[mBEEF] Cs2KInI4 (space group P2/m, monoclinic): CBM effective mass = 0.68 m_0
[AM05] rock-salt SrO, at 8 GPa: CBM effective mass = 0.49 m_0 [lab value: SrO (Fm-3m) at ambient pressure: electron mass 0.77 m_e (polaron, Hall mobility)]
[GGA-PBEsol] Cd3MgSTe3 (space group R3m, rhombohedral): CBM effective mass = 0.10 m_0
[GGA-PBEsol] Fr2PI4Br (space group I4mm): CBM effective mass = 0.53 m_0